[r²SCAN+rVV10] otherwise H-passivated Ge(001)-2×1 surface, reaction H* + Br* → HBr(g) (recombinative desorption) at neighbouring atoms of two dimers in one row (Ge-H and Sn-Br), surface cell area 2.56 nm²: zero-point correction to the reaction energy (to the separated products) = -0.07 eV
[r²SCAN+rVV10] hydroxylated anatase TiO2(001), with 4.7 terminal OH per nm², reaction O-H* + Sn(NMe2)4 → O-Sn(NMe2)3* + HNMe2 (first ligand exchange), 1.28 nm² cell (remark: other bonds change too): zero-point correction to the reaction energy (from the separated reactants to the separated products) = 0.04 eV
[r²SCAN+rVV10] hydroxylated bixbyite In2O3(111) (3.4 bridging OH nm⁻²), reaction O-InMe2* + OH → O-InMe(OH)* + Me (ligand's substitution by a radical; following O-H* + InMe3 → O-InMe2* + CH4; the grafted In is bonded to one O and one OH of the surface), surface cell area 1.78 nm² (remark: other bonds change too): zero-point correction to the reaction energy (from the separated reactants to the separated products) = -0.06 eV
[r²SCAN+rVV10] clean Si(001)-(2×1) under −1.5% biaxial strain, reaction Sb (adatom) + Si (top layer) → Sb (top layer) + Si (adatom) (an adatom's exchange into the top layer), surface cell area 2.29 nm²: zero-point correction to the reaction energy = 0.01 eV
[r²SCAN+rVV10] non-crystalline Si3N4 with areal densities of 4.3 fluorine atoms/nm² and 4.3 NH groups/nm², etch step H(g) → H (on the site's neighbour N), with none of the surface's bonds parted (the first reaction of H• near the Si-N back bond (to *NH) of (*N)2(*NH)SiF), near the site: one N that starts bonded to H at 1.01, Si at 1.69 and Si at 1.71 Å, 1.16 nm² cell (remark: its edge-sharing tetrahedra may be unusually reactive; one patch of a glass that a learned potential made; one site of one small amorphous model; the surface is metastable, as it has a lower form): zero-point correction to the reaction energy (from the separated reactants to the product) = 0.33 eV
[r²SCAN+rVV10] Si(111) covered by 1 ML H (one per top Si atom), etch step (*Si)3Si(OH) + OH(g) → Si-O-Si, with the radical bridging the two atoms whose bond has parted (OH• breaking the Si-Si back bond), surface unit cell of 1.15 nm² (remark: its electronic state is in doubt): zero-point correction to the reaction energy (from the separated reactants to the product) = 0.16 eV
[r²SCAN+rVV10] α-Al2O3(0001) hydroxylated to 15.3 bridging OH/nm², reaction O-H* + WCl6 → O-WCl5* + HCl (first ligand exchange), 1.37 nm² surface cell (remark: other bonds change too): zero-point correction to the reaction energy (from the separated reactants to the separated products) = -0.15 eV
[r²SCAN+rVV10] a-Si2N2O slab carrying 1.7 NH2, 3.4 OH and 3.4 NH per nm² of surface, etch step (*N)(*O)2Si(OH) + H2O(g) + H2O(g) → (*O)2Si(OH)2 + *NH + H2O(g) (H2O breaking the Si-N back bond, with a second H2O as the proton's relay), Si site with initial Si-O bond lengths of 1.62, 1.63 and 1.63 Å and Si-N of 1.71 Å, cleavage of the 1.71 Å bond, 1.18 nm² surface cell (remark: its edge-sharing tetrahedra may be unusually reactive; one patch of a glass that a learned potential made; one site of one small amorphous model; the surface is metastable, as it has a lower form): zero-point correction to the reaction energy (from the separated reactants to the separated products) = 0.13 eV
[r²SCAN+rVV10] otherwise clean Si0.5Ge0.5(001)-2×1, strained to the lattice of Si (−2.0%), reaction GaCH3* → Ga* + CH3* (decomposition of an adsorbed fragment; the group's CH3 moves to a surface Ge atom that is two bonds from its site) bridging the two atoms of one dimer (Si and Si), 2.36 nm² cell (remark: one random arrangement of the alloy; the initial surface has a lower form; the surface rearranged as it relaxed): zero-point correction to the reaction energy = 0.02 eV
[r²SCAN+rVV10] (01-12) surface of α-AlF3 at its hexacoordinate site, ligand transfer F* + AlCl(CH3)2 → Cl* + AlF(CH3)2, which hands Cl to a top Al atom (originally bonded to 6 F; already with 2 Cl in place of as many F), surface unit cell of 1.92 nm² (remark: the ligand ends on another atom): zero-point correction to the reaction energy (from the separated reactants to the separated products) = 0.00 eV
[r²SCAN+rVV10] clean GaAs(001)-β2(2×4), reaction CBr4(g) → CBr3* + Br* (dissociative adsorption) at the two atoms of one dimer (bare As and bare As), upper dimer, 2.55 nm² supercell: zero-point correction to the reaction energy (from the separated reactants to the product) = 0.00 eV
[r²SCAN+rVV10] Ge(110) covered by 1 ML F (one per top Ge atom), etch step F(g) → F (on the site's own Ge), with the surface's Ge-Ge parted (the first reaction of F• near the Ge-Ge back bond of (*Ge)(*GeF)GeF2; once the site has reacted with 1 F2), surface unit cell of 1.36 nm²: zero-point correction to the reaction energy (from the separated reactants to the product) = 0.06 eV